Calculations on an O atom (bonded to 2 In and 1 Ga at 1.87 to 2.13 Å) in a-InGaZnO4 at a low density of 5.24 g/cm³ (melt-quench model no. 2, without defects) with r2SCAN (remark: such values missed their lab check; a learned potential made the glass) yield a ¹⁷O NMR quadrupolar coupling parameter C_Q of 5.34 MHz and a η (EFG) of 0.32.